DFT results

With DFT (PBEsol), we obtain for cubic hafnium monosilicide (Fm-3m) an E_form of -0.60 eV per atom. Experiment gives HfSi (Pnma) a formation enthalpy of -142 kJ/mol (298 K).

With DFT-LDA, we obtain for trigonal W₃TiC₂Ge₂ (P3m1) an E_form of -0.25 eV per atom.

Calculations on tetragonal Cu₃BiSe₄ (I-42m) with PET-OMat-S (machine-learned potential) yield an E_form of -0.19 eV per atom.

With DFT-LDA, we obtain for tetragonal RhCo₃Ni₂Cu₆ (I4/mmm) (remark: doubtful: it includes the strain energy of another functional's geometry) an E_form of 0.17 eV per atom.

With DFT-LDA, we obtain for orthorhombic ordered HfRuSi₀.₅Ge₁.₅ (Amm2) (remark: doubtful: it includes the strain energy of another functional's geometry) an E_form of -0.46 eV per atom.

Calculations on rhombohedral Mg₂HfSbO₆ (R3) with r2SCAN meta-GGA yield an E_form of -2.73 eV per atom.

With PET-MAD-S 1.6 (machine-learned potential), we obtain for CdH2F4 (Fddd) an E_form of -2.02 eV per atom.

Calculations on In2GaBSb4 (I-42m) with DFT (PBEsol) yield an E_form of 0.13 eV per atom.

With HSE06 hybrid DFT, we obtain for tetragonal Ta₆WPd (I4/mmm) an E_form of -0.13 eV per atom.

Calculations on hexagonal Hf₆ZnBi₂ (P-62m) with AM05 (remark: doubtful: it includes the strain energy of another functional's geometry) yield an E_form of -0.22 eV per atom.

Calculations on La3Pd4Ga4 (Immm) with optB88-vdW (remark: doubtful: it includes the strain energy of another functional's geometry) yield an E_form of -0.82 eV per atom.

With MACE-MPA-0 (machine-learned potential), we obtain for rhombohedral ordered PbSe₀.₆Te₀.₄ (R-3m) an E_form of -0.51 eV per atom.

Calculations on CrIrCoSn (F-43m) with r2SCAN meta-GGA (remark: doubtful: it includes the strain energy of another functional's geometry) yield an E_form of -0.10 eV per atom.

Calculations on monoclinic Pt₃Pd₄Sn (C2/m) with HSE06 hybrid DFT (remark: doubtful: it includes the strain energy of another functional's geometry) yield an E_form of -0.33 eV per atom.

With RPA@r²SCAN, we obtain for SrPdP6 (C2/m) an E_form of -0.44 eV per atom.

With PET-OMat-S (machine-learned potential), we obtain for rhombohedral ordered SnHgSe₁.₅Te₀.₅ (R3m) an E_form of -0.21 eV per atom.

With PET-OMat-S (machine-learned potential), we obtain for rhombohedral Hg₆S₅Te (R3) an E_form of -0.12 eV per atom.

Calculations on hexagonal YPd₂Al (P6₃/mmc) with r2SCAN meta-GGA yield an E_form of -0.98 eV per atom.

Calculations on orthorhombic Sr₃Pd₃Ga₂Sn (Imm2) with HSE06 hybrid DFT (remark: doubtful: it includes the strain energy of another functional's geometry) yield an E_form of -0.72 eV per atom.

With WC, we obtain for hexagonal In₂CN₂O₂ (P6₃/mmc) an E_form of -0.69 eV per atom.

Calculations on tetragonal magnesium metagermanate (P4mm) with DFT-LDA (remark: doubtful: it includes the strain energy of another functional's geometry) yield an E_form of -2.18 eV per atom. Measurements on MgGeO3 (phase not stated) find a formation enthalpy of -1208.3 kJ/mol (298 K).

Calculations on rhombohedral NiGaSn₂O₆ (R3) with AM05 (remark: doubtful: it includes the strain energy of another functional's geometry) yield an E_form of -1.32 eV per atom.

With DFT (PBEsol), we obtain for tetragonal Ti₄AuIn₃ (P4/mmm) an E_form of -0.27 eV per atom.

Calculations on orthorhombic C₈O₄S₂ (Pnnm) with DFT (PBEsol) (remark: doubtful: it includes the strain energy of another functional's geometry) yield an E_form of -0.06 eV per atom.